DFT results

crystal	symmetry	case	functional	bulk modulus [GPa]	lab value
VRu2Zn	Fm-3m	-	hybrid DFT (HSE06)	257	-
Pt4NiAl2Ru3	Amm2	-	DFT (PBEsol)	257	-
NiPt2Co3Mo2	#119	-	PET-OMat-S (machine-learned potential)	231	-
Bi2Ba2S7	#74	-	MACE-MPA-0 (machine-learned potential)	48	-
In2Al2BaO7	#176	at 4.5 GPa	DFT (r2SCAN)	159	-
ScIn4CuO8	#216	-	MACE-MPA-0 (machine-learned potential)	121	-
FeRh4ZnIn2	P4/mmm	-	DFT (PBEsol)	193	-
GaSc3Se3S3	#146	-	MACE-MPA-0 (machine-learned potential)	67	-
Sc2TiIn	P4/mmm	on the lattice of Sc2ZrIn	DFT (r2SCAN)	58	-
BaAgGa2	Cmcm	-	PET-OMAD-S (machine-learned potential)	43	-
U2PN2	I4/mmm	-	MACE-MPA-0 (machine-learned potential)	113	-
Zn3SeTe2	#9	-	PET-MAD-S 1.6 (machine-learned potential)	50	-
rocksalt TaC	#225	-	DFT (PBEsol)	347	bulk modulus 330 GPa
Pd2AuAl	P4/mmm	-	PET-OMAD-S (machine-learned potential)	168	-
Zn2Hg3Mg2Te7	#160	-	SevenNet-0+D3(BJ) (machine-learned potential)	41	-
Al2NaLiSe4	#121	-	DFT (PBEsol)	40	-
InLa3Ba3O9	#146	-	SevenNet-l3i5 (machine-learned potential)	89	-
TaLaCa2O6	#148	-	hybrid DFT (HSE06)	135	-
NbTa4CrSi6	#10	-	DFT (PBEsol)	148	-
BeCd4S5	#119	-	DFT (r2SCAN)	66	-
Ag2FeCuSb2O8	P-4	-	DFT (PBEsol)	51	-
Cr2Mo2C3	#12	-	SevenNet-l3i5 (machine-learned potential)	133	-
In3AgAs2S2	#115	-	DFT (PBEsol)	60	-
IrTi4Al5	P4/mmm	-	hybrid DFT (HSE06)	135	-
PbBaBr	#166	-	r²SCAN+D3(BJ)	30	-
Nb3Ta4	#191	in the Ta4V3 lattice	DFT (r2SCAN)	304	-
Sr4MgS5	I4/mmm	-	PET-OMat-S (machine-learned potential)	50	-
Ni7Nb	#187	-	PET-OMat-S (machine-learned potential)	203	-
Sr2SH2	#164	-	SG4	44	-
Al2ScN3	#38	-	PET-OMAD-S (machine-learned potential)	190	-
Pb2Sn2SeS3	Cmmm	-	MACE-MPA-0 (machine-learned potential)	51	-
Pt4Co4Al	I4/mmm	-	DFT (LDA)	235	-